Computed values

Task: estimate the r2SCAN+rVV10 result for the Pt(111)/w-AlN(0001)/Pt(111) capacitor in short circuit (8 cation planes thick, fcc Pt strained to fit the film, single domain, with 1/3 O added for each outermost cation at its top interface, polarized toward the top interface) (remark: not checked against measurements; an electrode reconstructed; an interface reacted; an electrode reconstructed in the reference capacitor).
Answer: shift of the top interface's electron barrier from the stoichiometric interface's -1.33 eV